{"formula": "MoRh", "sg": "P4/mmm", "experiment": "MoRh (phase not stated): band gap 0 eV (a metal, no gap)", "xc": "HSE06", "theoretical band gap [eV]": 0.0}
{"formula": "Mo8W2Ta", "sg": "C2/m, #12", "xc": "HISS", "theoretical band gap [eV]": 0.0}
{"formula": "Bi2YLa(11-20)", "sg": "R-3m, #166", "case": "thickness t = 6.8 Å", "xc": "LDA", "theoretical band gap [eV]": 0.0}
{"formula": "CuBaBSe3", "sg": "C2/m, #12", "xc": "HSE12s+SOC", "theoretical band gap [eV]": 1.5}
{"formula": "Zn2AuLa3", "case": "(110)-oriented film, around 8 angstroms thick, outermost gold swapped out for mercury", "xc": "HSE06", "theoretical band gap [eV]": 0.0}
{"formula": "CrKO2(11-20)", "sg": "P63/mmc, #194", "case": "thickness t = 6.1 Å", "xc": "HSEsol", "remark": "not the ground state", "theoretical band gap [eV]": 2.1}
{"formula": "FeB(100)", "sg": "Cmcm, #63", "case": "thickness t = 4.2 Å", "experiment": "bulk FeB (Pnma): band gap 0 eV (a metal, no gap)", "xc": "HSE06", "theoretical band gap [eV]": 0.0}
{"formula": "Au6Cu", "sg": "I4/mmm", "xc": "GGA-PBEsol", "theoretical band gap [eV]": 0.0}